First-principles data

## Sn<sub>2</sub>Pd<sub>6</sub>Si, thin (10-10)-oriented layer, ca. 12 Å thick, in the ordered crystal's own setting, outermost Pd sites occupied by Pt
GGA-PBEsol results
computed band gap: 0.0 eV

## NbScSi(100) slab (I4/mmm), 7.7 Å thick film
mBEEF results
computed band gap: 0.0 eV

## BiCaO<sub>3</sub> (R-3)
DFT-LDA results
computed band gap: 0.8 eV

## Nb<sub>2</sub>Se(100) slab (C2/m), 6.9 Å thick film
HSE results
computed band gap: 0.0 eV

## RhHf<sub>5</sub>Sb<sub>2</sub>(101) slab (I4/mcm), 7.3 Å thick film
HSE results
computed band gap: 0.0 eV

## ordered Mg<sub>0.4</sub>Hg<sub>0.6</sub>Te<sub>0.8</sub>Se<sub>0.2</sub> (I-4m2)
MS0 results
remark: doubtful: the gap is so narrow that the bands may be crossed or inverted
computed band gap: 0.1 eV

## NaCl-type indium monoselenide
HSE results
computed band gap: 0.0 eV
observed: InSe (phase not stated): band gap 1.3 eV (298 K, direct, bulk)

## NiPt<sub>2</sub>(100) slab (I4/mmm), 4.1 Å thick film
r²SCAN results
computed band gap: 0.0 eV

## ordered PtS<sub>1.5</sub>Se<sub>0.5</sub> (P2/m), 2D sheet, 2 monolayers
rMS-RPBEl results
computed band gap: 1.0 eV

## BiPb<sub>2</sub>ScO<sub>6</sub> (P2<sub>1</sub>/c)
HISS+SOC results
computed band gap: 3.3 eV

## Ag<sub>3</sub>Zr<sub>2</sub>(100) slab (P4/nmm), 7.0 Å thick film
HSE results
computed band gap: 0.0 eV

## Ba2Sr2P2O (I4/mmm), (100) surface, 7.2 Å film
GGA-PBEsol results
computed band gap: 0.0 eV

## YAl (Pm-3m), (110) surface, 7.6 Å film
vdW-DF3-opt1 results
computed band gap: 0.0 eV

## BeZnS2 (Pmn21), (010) surface, 21.7 Å film
GGA-PBEsol results
computed band gap: 2.7 eV

## Hg<sub>4</sub>Cd<sub>2</sub>Se<sub>5</sub>S (P1)
HSE results
computed band gap: 0.5 eV

## ordered YTe<sub>0.125</sub>Se<sub>0.125</sub>S<sub>0.75</sub> (Immm)
r²SCAN results
computed band gap: 0.0 eV